DFT results

r²SCAN+rVV10 gives Sb(0001) in contact with anatase-type TiO₂(101) an interface distance d_int of 2.55 angstrom.
HSE06 predicts that interfacial gallium impurity on silicon lattice sites, ZrSi(001) on Si(111) (incorporated dose: 1.95x10^14 at/cm2) (remark: an idealized interface; the same calculation in r2SCAN failed its lab check) has a change in electron barrier height upon doping of 0.47 eV.
HSE06+SOC predicts that the GaSb/CdS₀.₆₈₇₅Se₀.₃₁₂₅ heterojunction on a (110) InAs substrate has an Ev(GaSb) - Ev(CdS₀.₆₈₇₅Se₀.₃₁₂₅) of 1.746 eV, a computed band gap of GaSb of 0.619 eV and a computed band gap of CdS₀.₆₈₇₅Se₀.₃₁₂₅ of 1.617 eV.
r²SCAN with HSE06 band edges gives TaSi2 on Si(111), with segregated Ga (remark: this method failed its lab check) an n-type Schottky barrier of 0.56 eV and a p-type Schottky barrier of 0.56 eV.
r²SCAN with HSE06 band edges gives Zr₃Cu₄Si₂ deposited on AlP(110) (remark: this method failed its lab check) an n-type Schottky barrier of 0.58 eV and a p-type Schottky barrier of 1.68 eV.
HSE06 predicts that C in place of Si at the interface of CoSi2(001) on Si(001), sevenfold (1.69×10¹⁴ per cm²) (remark: another sort of site lies lower; an idealized interface; the same calculation in r2SCAN failed its lab check) has an electron injection barrier at the contact of 0.72 eV and a p-type Schottky barrier height of 0.43 eV.
r²SCAN+rVV10 predicts that Au(001) in contact with ZrSiO₄(100) (remark: this method failed a lab check: a work of adhesion's change between two substrates) has a reversible work per unit area to separate the interface into two free surfaces of 0.72 J m-2, an effective work of adhesion min(W_sep, 2γ_metal) of 0.72 J m-2 and a θc of 119 degrees.
HSE06+SOC predicts that the Al₀.₁₈₇₅Ga₀.₈₁₂₅N/In₀.₁₂₅Al₀.₆₂₅Ga₀.₂₅N heterojunction on a (0001) GaN substrate (remark: this method failed a lab check: barrier for holes) has an Ev(Al₀.₁₈₇₅Ga₀.₈₁₂₅N) - Ev(In₀.₁₂₅Al₀.₆₂₅Ga₀.₂₅N) of 0.125 eV.
r²SCAN+rVV10 gives LuPO₄(110) [I4₁/amd] with a CoSi₂(111) [Fm-3m] overlayer (remark: this method failed a lab check: work of separation) a work per unit area to separate the interface into two free surfaces of 0.51 J m-2.
r²SCAN+rVV10 with HSE06 band edges gives CdAs₂(100) [I4₁22]/TeO₃(01-12) [R-3c] an Ev(CdAs₂) - Ev(TeO₃) of 2.49 eV and an Ec(CdAs₂) - Ec(TeO₃) of 0.26 eV.
r²SCAN with HSE06 band edges predicts that TiNi₃ deposited on GaN(0001) (remark: this method failed its lab check) has an n-type Schottky barrier of 1.03 eV and a p-type Schottky barrier of 2.13 eV.
HSE06+SOC gives In0.0625Al0.9375N/Al0.0625Ga0.9375N on GaN(0001) an Ec(Al₀.₀₆₂₅Ga₀.₉₃₇₅N) - Ec(In₀.₀₆₂₅Al₀.₉₃₇₅N) of -0.899 eV, a computed band gap of In₀.₀₆₂₅Al₀.₉₃₇₅N of 4.718 eV and a computed band gap of Al₀.₀₆₂₅Ga₀.₉₃₇₅N of 3.346 eV.
HSE06+SOC gives the Hg₀.₅Mg₀.₅Se₀.₇₅Te₀.₂₅/ZnTe heterojunction on a (001) GaSb substrate an Ec(ZnTe) - Ec(Hg₀.₅Mg₀.₅Se₀.₇₅Te₀.₂₅) of 1.324 eV, an Ev(Hg₀.₅Mg₀.₅Se₀.₇₅Te₀.₂₅) - Ev(ZnTe) of -0.511 eV, a computed band gap of Hg₀.₅Mg₀.₅Se₀.₇₅Te₀.₂₅ of 1.146 eV and a computed band gap of ZnTe of 1.959 eV.
r²SCAN+rVV10 predicts that monolayer ZrSe3 on WSi2(110) (remark: the sheet didn't stay whole) has an ideal work of separation (unrelaxed) of 1.609 J m-2, a vertical distance between the monolayer and the surface of 2.725 angstrom, a contact work function of 4.272 eV and a sheet-induced vacuum level shift of 0.624 eV.
r²SCAN+rVV10 with HSE06 band edges predicts that AgGaS₂(110) [I-42d]/CdSiAs₂(110) [I-42d] (remark: this method missed its lab check) has an Ev(AgGaS₂) - Ev(CdSiAs₂) of -0.90 eV and an Ec(AgGaS₂) - Ec(CdSiAs₂) of -0.08 eV.
r²SCAN+rVV10 with HSE06 band edges predicts that Ti₃InN(110) [Pm-3m] on CuGaSe₂(101) [I-42d] (remark: this method failed a lab check: a barrier's change between two metals on one substrate) has an n-type Schottky barrier of 0.29 eV and a p-type Schottky barrier of 1.07 eV.
r²SCAN+rVV10 with HSE06 band edges predicts that La₂Zr₂O₇(110) [Fd-3m]/PbTiO₃(110) [Pm-3m] has an Ev(La₂Zr₂O₇) - Ev(PbTiO₃) of -0.77 eV and an Ec(La₂Zr₂O₇) - Ec(PbTiO₃) of 2.07 eV.
r²SCAN gives Rh₂Si deposited on AlGaN₂(10-10) a specific interface energy γi of 1.54 J m-2.
r²SCAN gives Be₀.₆Tb₀.₄O₁.₂ on top of GaN (remark: a learned potential made the glass) a dielectric film density of 5.915 g/cm3 and an ion-clamped dielectric constant of the insulator of 3.396.
r²SCAN with HSE06 band edges predicts that CoSi deposited on Si(111), with Ga segregated at the interface (remark: this method failed its lab check) has an n-type Schottky barrier of 0.66 eV and a p-type Schottky barrier of 0.46 eV.
r²SCAN+rVV10 gives Li₂O(111) [Fm-3m] with a Rb₂S(111) [Fm-3m] overlayer a work per unit area to separate the interface into two free surfaces of 0.29 J m-2, a smallest cross-interface atomic separation of 2.56 angstrom and a dipole potential step across the interface of -0.79 eV.
r²SCAN predicts that WNi₄ deposited on Ge(001) has a specific interface energy γi of 0.51 J m-2.
r²SCAN gives Pt3Sc on amorphous HfO2 (remark: a learned potential made the glass) a work function Φ of the detached electrode of 3.814 eV and a work of separation W_sep without relaxation of 2.391 J m-2.
r²SCAN+rVV10 gives Ga₂AsP(001) [P-4m2] [zincblende (100)] with a Ni₃Sn₄(001) [C2/m] overlayer a smallest cross-interface atomic separation of 2.29 angstrom and a dipole potential step across the interface of -0.13 eV.
r²SCAN+rVV10 gives AgInSe₂(101) [I-42d] with a SiC₂N₄(110) [Pn-3m] overlayer a work per unit area to separate the interface into two free surfaces of 0.32 J m-2, a smallest cross-interface atomic separation of 2.09 angstrom and a dipole potential step across the interface of -0.26 eV.
r²SCAN+rVV10 predicts that Ca₂Nb₂O₇(110) [Fd-3m] with an InTe(110) [Fm-3m] overlayer has a smallest cross-interface atomic separation of 2.15 angstrom and a dipole potential step across the interface of 1.10 eV.
r²SCAN+rVV10 with HSE06 band edges gives SiO₂(10-10) [P3₂21]/HfO₂(010) [Pbca] an Ev(SiO₂) - Ev(HfO₂) of -0.45 eV and an Ec(SiO₂) - Ec(HfO₂) of 1.40 eV.
r²SCAN+rVV10 with HSE06 band edges gives ScPd₃(100) [Pm-3m] on NaTmS₂(10-14) [R-3m] (remark: this method failed a lab check: a barrier's change between two metals on one substrate; 4f levels left out) an n-type Schottky barrier of 0.84 eV and a p-type Schottky barrier of 2.33 eV.
r²SCAN with hybrid band edges predicts that Ta₀.₈Si₀.₂O₂.₄ on top of GaN (remark: a learned potential made the glass; this method failed a lab check: barrier for electrons) has a CBO (Ta₀.₈Si₀.₂O₂.₄ minus GaN) of 1.344 eV.
r²SCAN+rVV10 predicts that BaI₂(100) [Pnma] with a Ta₃N₅(110) [Cmcm] overlayer has a work per unit area to separate the interface into two free surfaces of 0.56 J m-2, a smallest cross-interface atomic separation of 2.94 angstrom and a dipole potential step across the interface of 0.03 eV.
r²SCAN+rVV10 with HSE06 band edges predicts that R-3c IrF3(10-14) on F-43m GaAs(110) has an Ev(IrF₃) - Ev(GaAs) of -0.37 eV and an Ec(IrF₃) - Ec(GaAs) of 1.56 eV.
r²SCAN with HSE06 band edges predicts that Nb deposited on Cd₂SeTe(001) (remark: this method failed a lab check: a barrier's change between two contacts on one III–V crystal; this method failed a lab check: a barrier's change between two nitrides or other such compounds on Si or Ge) has an n-type Schottky barrier of 0.02 eV and a p-type Schottky barrier of 1.08 eV.